First-principles data

AgCu2Al4 (No. 166) / MS-B86bl / density of states within about 0.4 eV of the Fermi level: 0.288 states/eV per atom
TiIrP (10-10) (No. 189), 10.7 Å thick film / GGA-PBEsol / work function: 4.05 eV
SrAu2SnS4 (No. 23) / GGA-PBEsol / energy of formation: -0.70 eV/atom
wurtzite magnesium telluride, magnesium-site iridium (Ir(Mg)), x_Ir = 6.25% / LDA (remark: doubtful) / calculated widest gap near the Fermi level: 0.841 eV; vs observed: undoped MgTe (β, wurtzite, P63mc): band gap 3.49 eV (direct)